Simulation summary

InGaZnO4 (amorphous, quench rate = 270 K/ps), In atom (neighbours O at 2.08, 2.08, 2.29 and 2.38 Å; nearest metal Ga at 3.19 Å; 2.04 Å from the defect) with the most spin in its sphere at an O vacancy (charge +1; the missing O was bonded to 2 In and 1 Ga; nearest metals In at 2.0 Å, In at 2.1 Å, Ga at 2.3 Å, Ga at 3.5 Å and In at 3.8 Å) / r2SCAN (remark: a learned potential made the glass; this form is never the stable one in HSE06) / local s spin magnetization inside the PAW sphere: 0.138 electrons / p-orbital spin population in the atom's PAW sphere: 0.081 electrons / on-site d spin population (PAW sphere): 0.004 electrons